MgO (Fm-3m), Rh on Mg's site, charge 0, spin 1/2, about D4h symmetry, nucleus: Mg with 6 O at 1.98 to 2.12 Å, 4.26 Å from the atom with the most spin, mean of 2 alike by hybrid DFT (HSE06) (remark: the isotropic part lacks core polarization) => principal ²⁵Mg hyperfine value (smallest in size) -4.36 MHz, principal ²⁵Mg hyperfine value (middle in size) -4.36 MHz, principal ²⁵Mg hyperfine value (largest in size) -5.66 MHz